Calculated properties

| Compound | Space group | System | Functional | Remark | Valence band maximum below the vacuum level [eV] |
|---|---|---|---|---|---|
| CdYCsBr6 | P312 | (11-20) surface, 3.6 Å film | DFT-HSE06 | - | 7.3 |
| AlGa3N2As2 | Cm | (010) surface, 3.5 Å film | HISS+SOC | doubtful: this k-mesh is coarse for a metal | 6.2 |
| SnGeSSe3 | Cm | free-standing 2D crystal, 1 layer | r²SCAN+D3(BJ) | doubtful | 6.0 |
| Ag2MnCr2S6 | C2/m | (010) surface, 10.2 Å film | DFT-r2SCAN | - | 5.4 |
| MgRuO4 | P21/c | (001) surface, 5.0 Å film | HSE12s | doubtful: this k-mesh is coarse for a metal | 7.0 |
| VCrCsCl6 | P312 | (11-20) surface, 12.4 Å film | DFT-HSE06 | - | 6.1 |
| MgCdZnS3 | P63mc | (10-10) surface, 6.9 Å film | DFT (LDA) | - | 4.4 |
| wurtzite-derived Mg2SbN3 | Cmc2_1 | (110) surface, 5.1 Å film | HISS+SOC | - | 6.2 |